r2SCAN gives Cr3Si on Si(001) an areal energy density of the interface of 1.80 J m-2.
r²SCAN+rVV10 gives Fe(110) covered by NiSi2(111) an ideal work of separation (W_sep) of 3.59 J m-2, a shortest nearest-neighbor distance across the interface of 2.25 Å and a work function of the film minus that of the substrate of -0.349 eV.
r²SCAN+rVV10 predicts that Pmn21 Cu2MgSiSe4(010) on Pmn21 Cu3PSe4(010) has an ideal work of separation (W_sep) of 0.713 J m-2, a shortest nearest-neighbor distance across the interface of 2.38 Å and an interface dipole potential of -0.0860 eV.
r2SCAN predicts that a film of Y0.9Si0.1O1.55 on 4H-SiC (remark: a learned potential made the glass) has a mass density of the insulator of 4.81 g/cm³ and an ε_∞ of the gate dielectric of 3.65.
r²SCAN with HSE06 band edges predicts that Ni3Pt on amorphous ZrO2 (remark: a learned potential made the glass; doubtful) has a Schottky barrier to the valence band of 3.35 eV.
r²SCAN+rVV10 predicts that Rb2S(110) covered by TiGa3(112) (remark: this method failed a lab check: work of separation) has an ideal work of separation (W_sep) of 0.773 J m-2.
r²SCAN+rVV10 with HSE06 band edges predicts that TaRu(101)/ZnWO4(010) (remark: this method failed a lab check: a barrier's change between two metals on one substrate) has a Schottky barrier to the conduction band of 0.295 eV and a Schottky barrier to the valence band of 4.05 eV.
r²SCAN+rVV10 predicts that RuSb2(010) covered by TiAl(110) (remark: this method failed a lab check: work of separation) has an ideal work of separation (W_sep) of 2.06 J m-2.
r2SCAN predicts that tetragonal Hf8N5 in No. 115 has a first-step mass gain due to Mg uptake of 12.2 %.
r2SCAN gives amorphous P0.6Al0.4O2.1 on GaN (remark: a learned potential made the glass) a mass density of the insulator of 2.14 g/cm³ and an ε_∞ of the gate dielectric of 2.07.
r2SCAN predicts that orthorhombic Cu2BaGe in No. 59 has a formation enthalpy of -0.30 eV atom⁻¹.
r²SCAN+rVV10 gives Bi4O7(010) covered by GaGeTe(0001) an ideal work of separation (W_sep) of 0.209 J m-2, a shortest nearest-neighbor distance across the interface of 3.74 Å and an interface dipole potential of 0.0134 eV.
dielectric-dependent PBE0 predicts that a film of La0.5Ti0.5O1.5N0.17 on 4H-SiC (remark: a learned potential made the glass) has a calculated insulator band gap of 4.73 eV.
HSE06 gives monoclinic SrGeS3 in No. 14 a N_v*K* (electrons, HSE06) of 3.1, a HSE06 electron effective mass along the lightest direction of 0.44 m0, a HSE06 conduction-band effective mass in the heavy-mass direction of 3.86 m0, a smallest HSE06-calculated vertical energy difference between the electron band and the next band near the CB edge of 0.06 eV, an assured HSE06 conduction-band complexity factor of 3.1 and an assured m*_DOS,e (HSE06) of 1.73 m0.
r²SCAN+rVV10 with HSE06 band edges gives the TiO2(110) (P42/mnm)/RuP2(010) interface a valence-band offset (film minus the substrate) of -1.87 eV and a conduction-band offset (film minus the substrate) of 0.456 eV.
r²SCAN+rVV10 predicts that tetragonal PbTiO3(100) covered by TaS2(0001) has a shortest nearest-neighbor distance across the interface of 2.78 Å and an interface dipole potential of 0.249 eV.
r²SCAN+rVV10 predicts that MgGeN2(100) covered by Pt3Ge2(100) (remark: this method failed a lab check: work of separation) has an ideal work of separation (W_sep) of 2.08 J m-2.
r²SCAN+rVV10 with HSE06 band edges predicts that the LaP(100)/TiO2(100) (P42/mnm) interface has a valence-band offset (film minus the substrate) of 3.24 eV and a conduction-band offset (film minus the substrate) of -0.0555 eV.
r²SCAN+rVV10 predicts that MgAl2Se4(0001) covered by CoPt(100) (remark: this method failed a lab check: work of separation) has an ideal work of separation (W_sep) of 0.851 J m-2.
r²SCAN+rVV10 predicts that SiO2(110) (I-42d) covered by HfN(100) (remark: this method failed a lab check: work of separation) has an ideal work of separation (W_sep) of 1.25 J m-2.
r2SCAN gives TiMo5 in C2/m a formation enthalpy of -0.12 eV atom⁻¹.
r²SCAN+rVV10 gives Rh(111) covered by Bi(0001) an ideal work of separation (W_sep) of 1.80 J m-2, a shortest nearest-neighbor distance across the interface of 2.76 Å and a work function of the film minus that of the substrate of -0.919 eV.
r²SCAN+rVV10 gives Ru(10-10) covered by HfH2(101) an ideal work of separation (W_sep) of 4.18 J m-2, a shortest nearest-neighbor distance across the interface of 1.74 Å and a work function of the film minus that of the substrate of -0.995 eV.
r2SCAN gives tetragonal Ga2Mn in No. 123 a shear modulus μ of 63 GPa and a tensile modulus of 151 GPa.
r²SCAN+rVV10 gives Si(110) covered by BaCu2O2(100), coincidence cell 4 an ideal work of separation (W_sep) of 1.49 J m-2, a shortest nearest-neighbor distance across the interface of 1.68 Å and an interface dipole potential of -2.86 eV.
r²SCAN+rVV10 with HSE06 band edges gives the HfS3(001)/Pb3O4(100) interface a valence-band offset (film minus the substrate) of 0.000180 eV and a conduction-band offset (film minus the substrate) of 0.196 eV.
r²SCAN+rVV10 predicts that the 2D heterostructure MoSeS/WSTe (remark: unreliable, as it has next to no gap) has a binding energy between the layers of 18.6 meV/Å^2, an interlayer distance d of 3.63 Å and an interface dipole energy of 0.328 eV.
r²SCAN+rVV10 predicts that HfO2(010) (Pbca) covered by Nb(100) has a shortest nearest-neighbor distance across the interface of 2.10 Å and an interface dipole potential of -0.0832 eV.
r2SCAN gives AgTi on ZrO2 (remark: a learned potential made the glass) a work function of the metal surface exposed by separating the interface of 3.68 eV and a work of separation W_sep without relaxation of 2.62 J m-2.
r²SCAN+rVV10 with HSE06 band edges predicts that the Cu2O(111)/CuInO2(01-12) interface has a valence-band offset (film minus the substrate) of 0.424 eV and a conduction-band offset (film minus the substrate) of 0.689 eV.
HSE06 with spin–orbit coupling predicts that AlAs0.1875P0.8125/AlP on AlP(001) has a conduction-band offset (second layer minus the first layer) of -0.00489 eV, a valence-band offset (first layer minus the second layer) of 0.173 eV, a calculated band gap E_g of the first layer of 2.08 eV and a calculated band gap E_g of the second layer of 2.25 eV.
HSE06 with spin–orbit coupling gives the In0.5Ga0.5P/In0.5Al0.0625Ga0.4375As0.3125P0.6875 interface, pseudomorphic on GaAs(001) a conduction-band offset (second layer minus the first layer) of -0.130 eV, a valence-band offset (first layer minus the second layer) of -0.203 eV, a calculated band gap E_g of the first layer of 1.94 eV and a calculated band gap E_g of the second layer of 1.61 eV.